Calculated properties

* PbAt2, sheet, two layers, turned 180°, At over At: TASK E_vac − E_VBM 6.06 eV